DFT results

At the LAK on r²SCAN geometries level, P63mc ZnO containing 1.2×10²¹ cm⁻³ of Mo_Zn substitutional defects (2.78% of Zn sites) (periodic dopant array, charge state q = 0, cell fixed to the undoped r2SCAN lattice, local symmetry 3m, no SOC) (remark: not checked against measurements) shows a mean energy of the lowest minority-spin Mo d level in the conduction band (above the valence band edge) of 3.37 eV, a bottom of the lowest minority-spin Mo d level in the conduction band (above the valence band edge) of 3.34 eV, a top of the lowest minority-spin Mo d level in the conduction band (above the valence band edge) of 3.41 eV, a filling of the lowest minority-spin Mo d level in the conduction band of 0.0 % and a share on Mo of the lowest minority-spin Mo d level in the conduction band of 70 %.